Within r2SCAN, Ta6PbCs2Cl18 in R-3, No. 148 is found to have a stiffness matrix element C11 of 35.2 GPa, a stiffness matrix element C12 of 11.0 GPa, a stiffness matrix element C13 of 15.5 GPa, a stiffness matrix element C33 of 43.1 GPa, a stiffness matrix element C44 of 14.8 GPa and a stiffness matrix element C14 of -2.0 GPa. Ga2ScLa2 in C2/m, No. 12 was studied in r2SCAN, where its stiffness matrix element C46 equals -2.4 GPa. V4SrO10 in P-1, No. 2 was studied in r2SCAN+U, where its stiffness matrix element C45 equals 2.5 GPa, its stiffness matrix element C46 equals -4.8 GPa and its stiffness matrix element C56 equals 0.8 GPa. PbFr2I2Cl2 in I4/mmm, No. 139 was studied in r2SCAN+rVV10, where its stiffness matrix element C11 equals 41.9 GPa, its stiffness matrix element C12 equals 10.0 GPa, its stiffness matrix element C13 equals 5.8 GPa, its stiffness matrix element C33 equals 31.4 GPa, its stiffness matrix element C44 equals 1.8 GPa and its stiffness matrix element C66 equals 8.7 GPa.